{"compound": "Li8CeO6", "space_group": "#148", "method": "r2SCAN", "vibrational free energy at 50 K [meV per atom]": 71, "vibrational free energy at 100 K [meV per atom]": 70, "vibrational free energy at 200 K [meV per atom]": 64, "vibrational free energy at 298 K [meV per atom]": 51, "vibrational free energy at 600 K [meV per atom]": -25, "vibrational free energy at 1000 K [meV per atom]": -180}
{"compound": "La2SiO4(CO3)", "space_group": "#2", "method": "r2SCAN", "vibrational free energy at 50 K [meV per atom]": 87, "vibrational free energy at 100 K [meV per atom]": 86, "vibrational free energy at 200 K [meV per atom]": 76, "vibrational free energy at 298 K [meV per atom]": 60, "vibrational free energy at 600 K [meV per atom]": -21, "vibrational free energy at 1000 K [meV per atom]": -181}
{"compound": "Co2Al9", "space_group": "#14", "method": "r2SCAN", "vibrational free energy at 50 K [meV per atom]": 47, "vibrational free energy at 100 K [meV per atom]": 46, "vibrational free energy at 200 K [meV per atom]": 35, "vibrational free energy at 298 K [meV per atom]": 16, "vibrational free energy at 600 K [meV per atom]": -85, "vibrational free energy at 1000 K [meV per atom]": -276}
{"compound": "HgCd2Te3", "space_group": "#9", "method": "r2SCAN+rVV10", "vibrational free energy at 50 K [meV per atom]": 15, "vibrational free energy at 100 K [meV per atom]": 5, "vibrational free energy at 200 K [meV per atom]": -29, "vibrational free energy at 298 K [meV per atom]": -76, "vibrational free energy at 600 K [meV per atom]": -262, "vibrational free energy at 1000 K [meV per atom]": -569}
{"compound": "silver hydrosulfide", "space_group": "#39", "method": "r2SCAN+rVV10", "vibrational free energy at 50 K [meV per atom]": 91, "vibrational free energy at 100 K [meV per atom]": 86, "vibrational free energy at 200 K [meV per atom]": 66, "vibrational free energy at 298 K [meV per atom]": 38, "vibrational free energy at 600 K [meV per atom]": -82, "vibrational free energy at 1000 K [meV per atom]": -294}
{"compound": "Ba4LaMn3O12", "space_group": "R-3m", "method": "r2SCAN+U", "vibrational free energy at 50 K [meV per atom]": 53, "vibrational free energy at 100 K [meV per atom]": 50, "vibrational free energy at 200 K [meV per atom]": 36, "vibrational free energy at 298 K [meV per atom]": 14, "vibrational free energy at 600 K [meV per atom]": -93, "vibrational free energy at 1000 K [meV per atom]": -291}
{"compound": "Cr3Si-type Mo3Sn", "method": "r2SCAN", "vibrational free energy at 50 K [meV per atom]": 33, "vibrational free energy at 100 K [meV per atom]": 31, "vibrational free energy at 200 K [meV per atom]": 15, "vibrational free energy at 298 K [meV per atom]": -11, "vibrational free energy at 600 K [meV per atom]": -135, "vibrational free energy at 1000 K [meV per atom]": -359}
{"compound": "AgTaWO6", "space_group": "#146", "method": "r2SCAN", "vibrational free energy at 50 K [meV per atom]": 63, "vibrational free energy at 100 K [meV per atom]": 60, "vibrational free energy at 200 K [meV per atom]": 49, "vibrational free energy at 298 K [meV per atom]": 29, "vibrational free energy at 600 K [meV per atom]": -69, "vibrational free energy at 1000 K [meV per atom]": -253}
{"compound": "orthorhombic mercury oxide", "method": "r2SCAN+rVV10", "vibrational free energy at 50 K [meV per atom]": 42, "vibrational free energy at 100 K [meV per atom]": 36, "vibrational free energy at 200 K [meV per atom]": 14, "vibrational free energy at 298 K [meV per atom]": -18, "vibrational free energy at 600 K [meV per atom]": -154, "vibrational free energy at 1000 K [meV per atom]": -393}
{"compound": "chromium tetraphosphide", "space_group": "#15", "method": "r2SCAN", "vibrational free energy at 50 K [meV per atom]": 60, "vibrational free energy at 100 K [meV per atom]": 59, "vibrational free energy at 200 K [meV per atom]": 51, "vibrational free energy at 298 K [meV per atom]": 36, "vibrational free energy at 600 K [meV per atom]": -49, "vibrational free energy at 1000 K [meV per atom]": -218}
{"compound": "Nb4Co5Bi5", "space_group": "#82", "method": "r2SCAN", "vibrational free energy at 50 K [meV per atom]": 32, "vibrational free energy at 100 K [meV per atom]": 28, "vibrational free energy at 200 K [meV per atom]": 9, "vibrational free energy at 298 K [meV per atom]": -20, "vibrational free energy at 600 K [meV per atom]": -152, "vibrational free energy at 1000 K [meV per atom]": -387}
{"compound": "sarcopside-type ferrous orthophosphate", "method": "r2SCAN+U", "vibrational free energy at 50 K [meV per atom]": 85, "vibrational free energy at 100 K [meV per atom]": 83, "vibrational free energy at 200 K [meV per atom]": 76, "vibrational free energy at 298 K [meV per atom]": 61, "vibrational free energy at 600 K [meV per atom]": -16, "vibrational free energy at 1000 K [meV per atom]": -170}
{"compound": "K2Na4Be2O5", "space_group": "#136", "method": "r2SCAN", "vibrational free energy at 50 K [meV per atom]": 64, "vibrational free energy at 100 K [meV per atom]": 62, "vibrational free energy at 200 K [meV per atom]": 51, "vibrational free energy at 298 K [meV per atom]": 33, "vibrational free energy at 600 K [meV per atom]": -61, "vibrational free energy at 1000 K [meV per atom]": -241}
{"compound": "Co5RhO8", "space_group": "R-3m", "method": "r2SCAN+U", "vibrational free energy at 50 K [meV per atom]": 79, "vibrational free energy at 100 K [meV per atom]": 78, "vibrational free energy at 200 K [meV per atom]": 72, "vibrational free energy at 298 K [meV per atom]": 61, "vibrational free energy at 600 K [meV per atom]": -8, "vibrational free energy at 1000 K [meV per atom]": -154}
{"compound": "beta-hafnium oxide phosphate", "method": "r2SCAN", "vibrational free energy at 50 K [meV per atom]": 89, "vibrational free energy at 100 K [meV per atom]": 88, "vibrational free energy at 200 K [meV per atom]": 80, "vibrational free energy at 298 K [meV per atom]": 66, "vibrational free energy at 600 K [meV per atom]": -10, "vibrational free energy at 1000 K [meV per atom]": -162}
{"compound": "LuCu2O4", "space_group": "#88", "method": "r2SCAN", "vibrational free energy at 50 K [meV per atom]": 65, "vibrational free energy at 100 K [meV per atom]": 63, "vibrational free energy at 200 K [meV per atom]": 55, "vibrational free energy at 298 K [meV per atom]": 38, "vibrational free energy at 600 K [meV per atom]": -48, "vibrational free energy at 1000 K [meV per atom]": -218}
{"compound": "YCuHfS4", "space_group": "Imma", "method": "r2SCAN", "vibrational free energy at 50 K [meV per atom]": 36, "vibrational free energy at 100 K [meV per atom]": 32, "vibrational free energy at 200 K [meV per atom]": 15, "vibrational free energy at 298 K [meV per atom]": -12, "vibrational free energy at 600 K [meV per atom]": -138, "vibrational free energy at 1000 K [meV per atom]": -364}
{"compound": "C12H22N2O2S2", "space_group": "P-1", "method": "r2SCAN+rVV10", "vibrational free energy at 50 K [meV per atom]": 231, "vibrational free energy at 100 K [meV per atom]": 230, "vibrational free energy at 200 K [meV per atom]": 225, "vibrational free energy at 298 K [meV per atom]": 217, "vibrational free energy at 600 K [meV per atom]": 175, "vibrational free energy at 1000 K [meV per atom]": 86}
{"compound": "NaTlO2", "space_group": "R-3m", "method": "r2SCAN", "vibrational free energy at 50 K [meV per atom]": 45, "vibrational free energy at 100 K [meV per atom]": 43, "vibrational free energy at 200 K [meV per atom]": 29, "vibrational free energy at 298 K [meV per atom]": 6, "vibrational free energy at 600 K [meV per atom]": -104, "vibrational free energy at 1000 K [meV per atom]": -309}
{"compound": "MgNiSiO4 olivine", "method": "r2SCAN+U", "vibrational free energy at 50 K [meV per atom]": 84, "vibrational free energy at 100 K [meV per atom]": 84, "vibrational free energy at 200 K [meV per atom]": 78, "vibrational free energy at 298 K [meV per atom]": 66, "vibrational free energy at 600 K [meV per atom]": -2, "vibrational free energy at 1000 K [meV per atom]": -146}
{"compound": "antifluorite potassium monoxide", "method": "r2SCAN", "vibrational free energy at 50 K [meV per atom]": 30, "vibrational free energy at 100 K [meV per atom]": 26, "vibrational free energy at 200 K [meV per atom]": 7, "vibrational free energy at 298 K [meV per atom]": -23, "vibrational free energy at 600 K [meV per atom]": -158, "vibrational free energy at 1000 K [meV per atom]": -397}
{"compound": "Sr(PF6)F", "space_group": "#2", "method": "r2SCAN", "vibrational free energy at 50 K [meV per atom]": 68, "vibrational free energy at 100 K [meV per atom]": 66, "vibrational free energy at 200 K [meV per atom]": 53, "vibrational free energy at 298 K [meV per atom]": 34, "vibrational free energy at 600 K [meV per atom]": -61, "vibrational free energy at 1000 K [meV per atom]": -241}
{"compound": "K2NaCo(NO2)6", "space_group": "#202", "method": "r2SCAN+U", "vibrational free energy at 50 K [meV per atom]": 94, "vibrational free energy at 100 K [meV per atom]": 91, "vibrational free energy at 200 K [meV per atom]": 80, "vibrational free energy at 298 K [meV per atom]": 61, "vibrational free energy at 600 K [meV per atom]": -29, "vibrational free energy at 1000 K [meV per atom]": -197}
{"compound": "SrYCuS3", "space_group": "#11", "method": "r2SCAN", "vibrational free energy at 50 K [meV per atom]": 33, "vibrational free energy at 100 K [meV per atom]": 29, "vibrational free energy at 200 K [meV per atom]": 11, "vibrational free energy at 298 K [meV per atom]": -17, "vibrational free energy at 600 K [meV per atom]": -148, "vibrational free energy at 1000 K [meV per atom]": -380}
{"compound": "pyrite-type osmium ditelluride", "method": "r2SCAN", "vibrational free energy at 50 K [meV per atom]": 29, "vibrational free energy at 100 K [meV per atom]": 26, "vibrational free energy at 200 K [meV per atom]": 7, "vibrational free energy at 298 K [meV per atom]": -22, "vibrational free energy at 600 K [meV per atom]": -157, "vibrational free energy at 1000 K [meV per atom]": -394}
{"compound": "ordered Cd0.5Zn0.5O", "space_group": "#31", "method": "r2SCAN", "vibrational free energy at 50 K [meV per atom]": 52, "vibrational free energy at 100 K [meV per atom]": 49, "vibrational free energy at 200 K [meV per atom]": 35, "vibrational free energy at 298 K [meV per atom]": 12, "vibrational free energy at 600 K [meV per atom]": -96, "vibrational free energy at 1000 K [meV per atom]": -297}
{"compound": "K2SiAs2", "space_group": "Ibam", "method": "r2SCAN+rVV10", "vibrational free energy at 50 K [meV per atom]": 30, "vibrational free energy at 100 K [meV per atom]": 25, "vibrational free energy at 200 K [meV per atom]": 2, "vibrational free energy at 298 K [meV per atom]": -31, "vibrational free energy at 600 K [meV per atom]": -174, "vibrational free energy at 1000 K [meV per atom]": -424}
{"compound": "MgV2O2F8", "space_group": "#12", "method": "r2SCAN+rVV10", "vibrational free energy at 50 K [meV per atom]": 66, "vibrational free energy at 100 K [meV per atom]": 64, "vibrational free energy at 200 K [meV per atom]": 53, "vibrational free energy at 298 K [meV per atom]": 34, "vibrational free energy at 600 K [meV per atom]": -59, "vibrational free energy at 1000 K [meV per atom]": -238}
{"compound": "Bi4In2S9", "space_group": "#165", "method": "r2SCAN+rVV10", "vibrational free energy at 50 K [meV per atom]": 28, "vibrational free energy at 100 K [meV per atom]": 22, "vibrational free energy at 200 K [meV per atom]": -1, "vibrational free energy at 298 K [meV per atom]": -35, "vibrational free energy at 600 K [meV per atom]": -182, "vibrational free energy at 1000 K [meV per atom]": -437}
{"compound": "L12 TaCo3", "space_group": "#221", "method": "r2SCAN", "vibrational free energy at 50 K [meV per atom]": 36, "vibrational free energy at 100 K [meV per atom]": 33, "vibrational free energy at 200 K [meV per atom]": 18, "vibrational free energy at 298 K [meV per atom]": -7, "vibrational free energy at 600 K [meV per atom]": -127, "vibrational free energy at 1000 K [meV per atom]": -345}
{"compound": "BaCoOS", "space_group": "#63", "method": "r2SCAN", "vibrational free energy at 50 K [meV per atom]": 38, "vibrational free energy at 100 K [meV per atom]": 35, "vibrational free energy at 200 K [meV per atom]": 18, "vibrational free energy at 298 K [meV per atom]": -9, "vibrational free energy at 600 K [meV per atom]": -133, "vibrational free energy at 1000 K [meV per atom]": -356}
{"compound": "In5As3Se3", "space_group": "Pmm2", "method": "r2SCAN+rVV10", "vibrational free energy at 50 K [meV per atom]": 25, "vibrational free energy at 100 K [meV per atom]": 18, "vibrational free energy at 200 K [meV per atom]": -7, "vibrational free energy at 298 K [meV per atom]": -44, "vibrational free energy at 600 K [meV per atom]": -200, "vibrational free energy at 1000 K [meV per atom]": -466}